Calculated properties

Formula & Case & Method & Remark & Result \\
\hline
N diffusion along the Σ5 (001) twist grain boundary in fcc Rh & - & GGA-PBEsol & the same calculation in r2SCAN missed its lab check & relative energy of substitutional N, referenced to the most stable N state there 0.70 eV; excess energy of N on an interstitial site over the most favorable N configuration there 0.00 eV \\
N diffusion along the coincidence interface of Ru(0001) with O-terminated α-quartz SiO2(0001) & coincidence-site match of 13:4 surface cells, θ = 13.9°, SiO$_2$ strain -0.9%, -0.9% & r²SCAN & this method missed its lab check; an idealized interface & relative energy of substitutional N, referenced to the most stable N state there 1.17 eV \\